1. Ga2RuO6 (No. 136): r²SCAN+rVV10 calculated energy band gap 0.00 eV
2. K4V7CuAs8 (No. 5): DFT (r2SCAN) calculated energy band gap 0.00 eV